Simulation summary

HfO2 in the polar orthorhombic Pca2_1 phase (+1% biaxially strained (001) film, homogeneous polarization reversal along the T-phase path) was studied in r²SCAN (remark: the same calculation in r2SCAN+rVV10 missed its lab check; real films switch at far lower fields), where its intrinsic coercive field from the path's steepest slope (forward) equals 18.0 MV/cm and its intrinsic coercive field from the path's steepest slope (backward) equals 17.7 MV/cm. Within transition-state theory on r2SCAN+rVV10, the reaction RuCpEt(CO)2 → Ru(C5H5)Et(CO)* + CO (RuCpEt(CO)2 = dicarbonyl(cyclopentadienyl)(ethyl)ruthenium) at a full inhibitor layer of acetic acid (bound by AcOH + NH2* → C2H3O2* + NH3; 4.3 per nm²), less one molecule per cell, on amorphous Si3N4 with 4.3 NH2 and 4.3 NH per nm² (1.16 nm² cell, gas at 10 Pa) (remark: not checked against measurements; an unconfirmed saddle; its edge-sharing tetrahedra may be unusually reactive; one patch of a glass that a learned potential made; the separated products may be too high; the slab has a lower form; with estimated vibrations) is found to have a log10 of the net rate per site in s⁻¹, ignoring competing reactions (150 °C) of -19.6, a log10 of the net rate per site in s⁻¹, ignoring competing reactions (250 °C) of -16.0 and a log10 of the net rate per site in s⁻¹, ignoring competing reactions (350 °C) of -13.5. The reaction BuSH → SBu* + H* (by S-H scission; BuSH = butanethiol) on clean CoSi2(111) terminated by a Si-Co-Si trilayer (1.10 nm² of surface per supercell) was studied in r2SCAN+rVV10, where its Bader charge of the reacting S atom at the transition state equals -0.40 e and its Bader charge of the reacting H atom at the transition state equals 0.07 e. Within HSE06, an adatom of H on free-standing monolayer MoS2 (2H) under 4% biaxial tension (remark: such sites, shapes and spins missed their lab check) is found to have a net spin moment (charge +1) of 0.0 μB, a distance from the H atom to its nearest neighbour, S (charge +1) of 1.35 Å, a height of the H atom above the sheet's outer atomic plane (charge +1) of 1.25 Å and a Bader charge of the H atom (charge +1) of 0.10 e. Within r2SCAN+rVV10, ethanol adsorbed on clean Ru(0001) (coverage 0.99 × 10¹⁴ cm⁻², molecular state) (remark: this method missed its lab check) is found to have an adsorption energy (negative if bound) of -1.01 eV. the gas-phase dissociative ionization e⁻ + BBrI2 → BBrI + I⁺ + 2 e⁻ was studied in ωB97M-V//ωB97X-D3(BJ) (remark: not checked against measurements), where its thermochemical threshold energy at 0 K equals 13.68 eV. The etch step (*O)2SiF2 + CH3F(g) → (*O)SiF3 + *OCH3 (CH3F breaking the Si-O back bond) on α-quartz SiO2(0001) at a coverage of 9.7 F nm⁻² (simulation box with 1.44 nm² in-plane area) was studied in r2SCAN+rVV10 (remark: one edge is a state of the slab's back), where its highest occupied level of the slab (before the step, relative to vacuum) equals -9.36 eV and its lowest unoccupied level of the slab (before the step, relative to vacuum) equals -2.79 eV. hydrolytic Ge–O scission in aqueous acid (H3O⁺) of the GeF3-OSiH3 cluster representing the oxide of SiGe (3 further explicit waters, etchant at 1 mol/L) was studied in r2SCAN-D4/SMD//B3LYP-D4 (remark: this method missed its lab check), where its Gibbs energy of the reactant complex relative to the separated reactants (25 °C) equals 39.4 kJ/mol and its Gibbs energy of the product complex relative to the separated reactants (25 °C) equals -11.6 kJ/mol. Within vdW-DF2, BuNH2 adsorbed on TiN(111), with a full layer of O in the places of the next N, and H on one O in three (coverage 1.08 per nm², reacted: C4H12N (with H from the surface, unbound)) (remark: not checked against measurements; an idealized termination; other products may be lower) is found to have a reactive adsorption energy from the gas (negative if exothermic) of -0.97 eV. Within r2SCAN+rVV10, a free-standing α-Al2O3(0001) thin film (corundum, R-3c, 8 cation layers) (1 adsorbed NH3 per face per 20 Å² surface unit cell, indices based on a 4.8 × 4.8 × 13.0 Å unit cell) (remark: the same calculation in HSE06 missed its lab check; sensitive to the arrangement of H; the k-mesh can miss a band edge) is found to have an ionisation energy (from the bulk band edge, mean of both faces) of 2.85 eV. The Ge_N defect in 2H-AlN (μ_tot(q = +2) = 3 μB, μ_tot(q = +1) = 2 μB) was studied in r²SCAN, where its mass-weighted displacement ΔQ between the charge states (+2/+1) equals 1.79 amu^½ Å and its largest displacement of an atom between the charge states (+2/+1) equals 0.16 Å. A freestanding (111) thin film (t = 0.23 nm) of Al (space group Fm-3m, No. 225) (thickness of 1 atomic plane) was studied in r²SCAN (remark: this method missed its lab check on elements' work functions), where its work function equals 4.44 eV. Within ωB97M-V//ωB97X-D3(BJ), gaseous As(O)H2 (name: dihydridooxoarsenic) is found to have a change in the anion's energy on relaxing from the neutral's geometry of -0.21 eV. B_Si-O_i in diamond cubic Si (charge -1, C1 but nearly Cs symmetry, local vibrational mode: the highest of 5, an asymmetric Si-O-Si stretch) was studied in r²SCAN, where its share of the mode's kinetic energy (on the defect's O) equals 0.81, its share of the mode's kinetic energy (on a Si 1.61 Å from the defect's O) equals 0.11, its share of the mode's kinetic energy (on a Si 1.62 Å from the defect's O) equals 0.09 and its angle of the motion from a ⟨111⟩ direction (for the defect's O) equals 4 degrees. Within r²SCAN, an O atom (bonded to 2 In and 1 Zn; 3.27 Å from the defect) at interstitial H (charge +1; as a hydroxyl; nearest metals Ga at 2.4 Å, In at 2.7 Å, Zn at 2.9 Å, In at 2.9 Å and Zn at 3.2 Å) in amorphous InGaZnO4 with a low mass density of 4.75 g cm⁻³ (remark: not checked against measurements; a learned potential made the glass; without the cell's charged background, about 0.2 eV higher per unit of positive charge; with the core hole its sign may differ) is found to have an initial-state O 1s binding-energy shift (relative to its element's mean in the defect-free film) of 0.42 eV and an initial-state O 1s binding-energy shift (relative to the same atom without the defect) of 0.19 eV. An O atom (bonded to 2 In and 1 Ga; to 3 In and 1 Ga without the defect; 2.10 Å from the defect) at interstitial H (charge -1; as a hydroxyl; nearest metals Ga at 2.4 Å, In at 2.5 Å, In at 2.8 Å, Ga at 2.9 Å and Ga at 3.0 Å) in amorphous indium gallium oxide with an atomic In:Ga ratio of 1:2 was studied in r²SCAN (remark: not checked against measurements; a learned potential made the glass; it may ionize in a larger cell; metals trap two of the electrons, and in HSE06 such forms are almost never as stable as charge +1; without the cell's charged background, about 0.2 eV higher per unit of positive charge; with the core hole its sign may differ), where its initial-state O 1s binding-energy shift (relative to its element's mean in the defect-free film) equals -0.62 eV and its initial-state O 1s binding-energy shift (relative to the same atom without the defect) equals -0.71 eV. the reaction RhCp(CO)2* + H* → Rh(CO)2* + CpH* on Rh(111) precovered with 12.7 H per nm² (slab area 1.57 × 10⁻¹⁴ cm² per cell) was studied in rev-vdW-DF2 (remark: this method missed its lab check on clean surfaces' barriers; the barrier may be too high, as the path starts above the reactants' lowest state; the clean surface's value is doubtful; no saddle was found on the path; the clean surface's cell may differ in width), where its energy of the proposed path's top less that on the clean surface, both relative to the gas equals 2.66 eV. Sc-doped, O-deficient tetragonal Hf0.25Zr0.75O2 (P42/nmc) with Sc on 6.25% of cation sites and compensating vacancies on 1.56% of O sites (relaxed lattice parameters and positions (zero stress), one Zr23Hf7Sc2O63 SQS, no configurational averaging) was studied in r2SCAN+rVV10, where its mean Bader charge of Sc equals 2.13 e, its mean Bader charge of Zr equals 2.70 e, its mean Bader charge of Hf equals 2.73 e and its mean Bader charge of O equals -1.36 e. Within PBEsol on r2SCAN+rVV10 geometries, an unsupported 5-cation-layer ZrO2 (-111) slab cleaved from the monoclinic P21/c phase (with 1 × (2 N in place of 3 O) per side per cell, in-plane cell area 44 Å²) (remark: not checked against measurements) is found to have a surface energy (mean of both faces, relative to the crystal and free NH3 and H2O at 0 K) of 2.8 J/m2, an energy relative to the bulk monoclinic (P21/c) phase and free NH3 and H2O at 0 K of 780.7 meV per cation, an energy change from the bare film (per 3 O replaced by 2 N, taking up NH3 and giving off H2O, negative if favorable) of 4.810 eV and a magnitude of the difference between its faces' vacuum levels of 0.00 eV. Within r²SCAN, the 36 In atoms in amorphous InGaZnO_x (In/Ga/Zn molar ratio 3/1/2) (non-defective cell, melt-quench realization 2) (remark: not checked against measurements; a learned potential made the glass) is found to have a standard deviation over atoms of the initial-state In 1s shift of 0.32 eV, a lowest initial-state In 1s binding-energy shift (relative to their mean) of -0.49 eV and a highest initial-state In 1s binding-energy shift (relative to their mean) of 0.88 eV. Within ωB97M-V/SMD//B3LYP-D4, the intermediate in the aqueous cleavage of the Si-O bond of Si(OH)2F-OSi(OH)3 (a cluster model of SiO2) by OH⁻ (4 further explicit waters, etchant at 1 mol/L, associative path; at this point: adduct) is found to have a Si-O Wiberg bond order (bond to the leaving group) of 0.57, an intrinsic atomic orbital charge on the central Si of 1.92 e and an intrinsic atomic orbital charge on the leaving O of -1.04 e. A lattice As atom given an initial recoil energy in GaAs (gallium arsenide) (space group F-43m, No. 216) (PKA coordinated by 4 Ga, 144-atom supercell, 0 K, recoil direction [0.32 -0.48 1], 26° from the direction to a bonded neighbor, impact parameter 1.1 Å with the Ga atom 2.2 Å ahead, single trajectory, PKA energy 17.2 eV) was studied in RPBE on r2SCAN geometries (remark: not checked against measurements), where its energy stored in the relaxed damage equals 4.44 eV. Within LDA, Hf-substituted wurtzite AlN (cation-site fraction 18.8%) with compensating cation vacancies (cation-site fraction 6.25%) (stress-free, single Al36Hf9N48 special quasirandom structure, lowest-barrier path found without constraints for polarization reversal in 48 formula units) (remark: not checked against measurements) is found to have a switching barrier of 55.6 meV per formula unit. a MoSe2 multilayer made of 4 monolayers ordered AbA, BaB, AcA, CaC from bottom to top (registry given bottom first, anions in caps) was studied in r2SCAN+rVV10 (remark: not checked against measurements), where its valence band maximum relative to the vacuum above (at Γ) equals -5.271 eV, its share of the valence band maximum on layer 1 from the bottom equals 6 %, its share of the valence band maximum on layer 2 from the bottom equals 33 %, its share of the valence band maximum on layer 3 from the bottom equals 48 %, its share of the valence band maximum on layer 4 from the bottom equals 14 % and its conduction band minimum relative to the vacuum above (at 0.56 of the way from Γ to K) equals -4.154 eV. The Mn_La defect in A-type La2O3 (spin-polarized, total moment 3 μB at charge state +1 and 4 μB at charge state 0, not the lowest-energy structure but a metastable one at charge state 0) was studied in r²SCAN (remark: one charge is never the lowest (negative U); the host also self-traps holes; from an extrapolated curve; such barriers missed their lab check, and real ones can be far lower), where its classical capture barrier from the configuration-coordinate curves (hole capture at charge 0) equals 0.01 eV. Within rev-vdW-DF2, SiHOH/MoSi2(10-11) (hexagonal phase, Si termination) is found to have a shortest bond from adsorbate O to surface Si of 1.84 Å, a shortest bond from adsorbate Si to surface Mo of 2.52 Å, a shortest bond from adsorbate Si to surface Si of 2.71 Å, a O-H bond length within the adsorbate of 0.98 Å, a O-Si bond length within the adsorbate of 1.90 Å and a Si-H bond length within the adsorbate of 1.50 Å. Within scalar-relativistic Hartree-Fock, an isolated neutral Li–Pd atom pair (most stable electronic state found, E = 0 for the dissociated atoms) (remark: not checked against measurements) is found to have an interaction energy (1.4 Å apart) of 4.052 eV, an interaction energy (1.5 Å apart) of 2.532 eV, an interaction energy (1.6 Å apart) of 1.514 eV and an interaction energy (1.8 Å apart) of 0.361 eV. An O atom (neighbours Ga at 1.86 Å (which has 5 O), Zn at 1.88 Å (4 O), In at 2.20 Å (5 O); 3.08 Å from the defect) at an O vacancy (charge 0; the missing O was bonded to 3 In; nearest metals In at 1.8 Å, In at 2.0 Å, In at 2.6 Å, Ga at 3.4 Å and Ga at 4.0 Å) in amorphous In-Ga-Zn oxide (In:Ga:Zn = 1:2:1) was studied in LAK on r2SCAN geometries (remark: such values missed their lab check; a learned potential made the glass; includes a lasting rearrangement of the glass), where its quadrupole coupling C_Q of ¹⁷O equals 3.45 MHz and its field-gradient asymmetry η equals 0.89. P migration by the interstitial mechanism in TiSi2 (space group Fddd) (at rest P takes a site of Si and pushes that atom out, with a the shortest axis and c the longest, in the fastest direction, along [100]) was studied in RPBE + harmonic transition-state theory on rescaled r2SCAN geometries and vibrations (remark: not checked against measurements; a lower, broken-up form of the interstitial isn't counted; one saddle of the network is mostly a move of host atoms, with an assumed prefactor; an unconverged hop may be higher; the path seems to pass a lower site, so the real barrier is higher; most of the impurity would be trapped at vacancies, so a measured diffusivity would be lower), where its log10 of the diffusivity in m²/s (100 °C) equals -9.7, its log10 of the diffusivity in m²/s (400 °C) equals -9.1, its log10 of the diffusivity in m²/s (800 °C) equals -8.8, its activation energy of diffusion (Arrhenius slope at 400 °C) equals 0.09 eV and its log10 of the diffusion prefactor D0 in m²/s (400 °C) equals -8.4. the gas-phase dissociation SnH(OMe) → SnH + OCH3 was studied in B2GP-PLYP-D3(BJ)//ωB97X-D3(BJ) (remark: not checked against measurements), where its bond dissociation energy at 0 K equals 3.32 eV. Within LAK on r2SCAN geometries, a Ga atom (bonded to 4 O; 2.62 Å from the defect) at interstitial H (charge -1; as a hydroxyl; nearest metals Ga at 2.4 Å, Ga at 2.6 Å, Ga at 2.6 Å, Ga at 2.8 Å and Zn at 2.8 Å) in amorphous gallium zinc oxide with an atomic Ga:Zn ratio of 5:1 (remark: such values missed their lab check; a learned potential made the glass; it may ionize in a larger cell; metals trap two of the electrons, and in HSE06 such forms are almost never as stable as charge +1; includes a lasting rearrangement of the glass) is found to have a quadrupole coupling C_Q of ⁷¹Ga of 17.4 MHz. Within rev-vdW-DF2//r2SCAN+rVV10, the reaction NH2* + H* → NH3(g) (recombinative desorption) at two neighbouring top atoms (Ga-NH2 and Ga-H) on otherwise H-terminated GaN(0001) under +3.0% in-plane strain (0.75 ML H coverage, 1.11 nm² surface cell) (remark: not checked against measurements) is found to have a reaction energy (to the separated products) of 2.15 eV, a reaction energy (to the adsorbed products, before desorption) of 0.53 eV and a desorption energy of the gaseous product of 1.61 eV.